Simulation summary

Within DD-PBE0, F interstitial in 5:1:6 (In:Ga:Zn) amorphous In-Ga-Zn oxide (mean over sites) (remark: a learned potential made the glass; not checked against measurements; a lower hop is often missed; one hop doesn't show how mobile it is) is found to have a lowest energy barrier for one F jump between sites at charge state -1 of 0.92 eV. Within HSE, an O vacancy occupied by a single H atom in amorphous In-Sn-Zn-O (In:Sn:Zn = 1:1:1) (mean over sites) (remark: a learned potential made the glass; not checked against measurements; in r2SCAN it would probably ionise first at some sites) is found to have a lowest single-hop barrier from metal-bound H to hydroxyl, charge state +1 of 1.21 eV and a minimum single-hop migration barrier of H among metal sites, q = +1 of 2.03 eV. Within HSE06 (relaxed in HSE06), interstitial F in amorphous In-Ga-Zn oxide (In:Ga:Zn = 4:1:1) (mean over sites) (remark: a learned potential made the glass; not checked against measurements; a lower hop is often missed; one hop doesn't show how mobile it is) is found to have a lowest energy barrier for one F jump between sites at charge state -1 of 0.98 eV. Within HSE06 (relaxed in HSE06), an H at an O vacancy site in amorphous Sn Zn oxide with Sn and Zn in the atomic ratio 1:2 (mean over sites) (remark: a learned potential made the glass; not checked against measurements) is found to have a lowest single-hop barrier from metal-bound H to hydroxyl, charge state +1 of 1.01 eV and a minimum single-hop migration barrier of H among metal sites, q = +1 of 1.77 eV. Cl interstitial in amorphous InGaZnO<sub>4</sub> (cooling rate 270 K/ps) (mean over sites) was studied in HSE06 (relaxed in HSE06) (remark: a learned potential made the glass; not checked against measurements; a lower hop is often missed; one hop doesn't show how mobile it is), where its lowest energy barrier for one Cl jump between sites at charge state -1 equals 0.97 eV. Within HSE, H interstitial in 2:3:1 (In:Ga:Zn) amorphous In-Ga-Zn oxide (mean over 4 sites with 3 In around the hydroxyl's O) (remark: a learned potential made the glass; not checked against measurements) is found to have a minimum single-hop proton migration barrier to another O, q = +1 of 0.68 eV. Within r²SCAN, a substitutional chlorine impurity (Cl_O) in an amorphous oxide of In and Zn in the atomic ratio 1:2 (mean over sites) (remark: a learned potential made the glass; not checked against measurements; a lower hop is often missed; one hop doesn't show how mobile it is) is found to have a lowest energy barrier for one Cl jump between sites at charge state +1 of 1.90 eV. an interstitial H2 molecule in amorphous In-Ga-Zn oxide (In:Ga:Zn = 5:1:3) (mean over sites beside voids) was studied in HISS (remark: a learned potential made the glass; not checked against measurements), where its barrier height of the easiest single hop of H<sub>2</sub> to a new site, charge state 0 equals 1.09 eV. Within r²SCAN, a single Cl-for-O substitution in an amorphous oxide with cation composition In:Ga:Zn = 4:2:3 (mean over sites) (remark: a learned potential made the glass; not checked against measurements; a lower hop is often missed; one hop doesn't show how mobile it is) is found to have a lowest energy barrier for one Cl jump between sites at charge state +1 of 1.51 eV. Within HSE, an O vacancy holding one H in amorphous In-W oxide (In:W = 14:1) (mean over sites) (remark: a learned potential made the glass; not checked against measurements; only 4 of 12 sites gave a value; in r2SCAN it would probably ionise first at some sites) is found to have a lowest single-hop barrier (charge +1, the O about the H rearrange) of 0.49 eV. Within r²SCAN, molecular N<sub>2</sub> at an interstitial site in a-In-Ga-O (In:Ga atomic ratio 1:1) (mean over sites beside voids) (remark: a learned potential made the glass; not checked against measurements; a lower hop is often missed; one hop doesn't show how mobile it is) is found to have a barrier height of the easiest single hop of N<sub>2</sub> to a new site, charge state 0 of 2.06 eV. H interstitial in 3:1:2 (In:W:Zn) amorphous In-W-Zn oxide (mean over 3 sites with 2 In around the hydroxyl's O) was studied in HSE (remark: a learned potential made the glass; not checked against measurements), where its minimum single-hop proton migration barrier to another O, q = +1 equals 0.43 eV.